Computed values

formula	system	theory	remark	result
w-AlN	$\mathrm{Ni_{Al}}$ defect	DD-RSH-CAM	this method missed its lab check on levels	zero-phonon line (ZPL) for electron capture at q = 0 4.05 eV; Franck-Condon shift d$_{FC}$ for capture of an electron by a center of charge 0 0.84 eV; mean phonon energy E$_{ph}$ for capture of an electron by the 0 charge state 90 meV; Huang–Rhys factor (lower bound) for electron capture in the 0 charge state 9.3; classical electron capture barrier for charge state 0 3.08 eV; photoluminescence peak energy for radiative recombination of a conduction-band electron with the defect in charge state 0 3.21 eV
free pair of neutral yttrium and indium atoms	lowest electronic state found, relative to the separated-atom limit	scalar-relativistic ωB97M-V	not checked against measurements	interaction energy ΔE$_{int}$ at 0.7 Å 960.4 eV; interaction energy ΔE$_{int}$ at 0.8 Å 575.7 eV; interaction energy ΔE$_{int}$ at 0.9 Å 352.7 eV; interaction energy ΔE$_{int}$ at 1 Å 224.7 eV; interaction energy ΔE$_{int}$ at 1.1 Å 148.2 eV; interaction energy ΔE$_{int}$ at 1.2 Å 100.1 eV
aqueous [WO(OH)(H2O)4]²⁺	distorted octahedral, doublet	ωB97M-V/SMD//B3LYP-D4 with no outer waters	-	ε$_{HOMO}$ -9.305 eV; E$_{LUMO}$ (possibly a diffuse state) -0.506 eV; Gibbs energy of solvation in a continuum solvent -1062.0 kJ mol⁻¹; dipole moment μ about the centre of mass 14.55 D
gas-phase dissociation Ta(NtBu)(NMe2)3⁺ → Ta(NMe2)3 + NtBu⁺ (rearranged)	-	ωB97M-V//ωB97X-D3(BJ)	not checked against measurements	dissociation energy at 0 K 5.04 eV
SiO$_{2}$(101) (α-cristobalite, 4.9 single silanols/nm²)	band of the O-H stretch of weakly hydrogen-bonded OH bonded to Si (the lower in wavenumber of 2 such; one mode per cell) at the reacting site after the step O-H* + MoOCl4 → O-MoOCl3* + HCl, A$_{cell}$ = 1.6 nm²	PBEsol	such values missed their lab check in r2SCAN+rVV10; the product may have lower forms	ν̃_harm 3431 cm^-1
4L-MoS$_{2}$ in the AbA/CaC/BcB/CbC configuration	stacking order: bottom → top, anions: uppercase	rev-vdW-DF2	not checked against measurements	cell parameter a (kept at the isolated-layer value) 3.163 Å; E$_{b}$ per interface 22.69 meV/Å²; electrostatic potential difference (vacuum above minus vacuum below) 126.2 mV; 2D electric polarization along the upward surface normal 1.117 pC/m
Si-I	$\mathrm{Pd_{Si}}$ defect, charge +1, spin 1/2, about C3v symmetry, nucleus: Si with 3 Si at 2.34 Å and 1 Pd at 2.40 Å, with the most spin	DD-PBE0 on HSE06 geometries	the isotropic part lacks core polarization	isotropic hyperfine constant a(²⁹Si) -80.0 MHz; anisotropic part b of the silicon-29 hyperfine interaction (where A∥ = a + 2b) -32.8 MHz
gas-phase reaction W(OMe)6 + NH3 → W(NH2)(OMe)5 + MeOH	-	ωB97M-V//PBE0-D3(BJ)	not checked against measurements; the barrier from the reactants' complex may be much higher	enthalpy of activation at 298 K (one step, relative to separated reactants) 82.6 kJ mol⁻¹; ΔG^‡ at 298 K, 1 bar for one step, referenced to isolated reactants 139 kJ mol⁻¹; ΔG^‡ at 500 K, 1 bar for one step, referenced to isolated reactants 175 kJ mol⁻¹; ΔG^‡ at 700 K, 1 bar for one step, referenced to isolated reactants 208 kJ mol⁻¹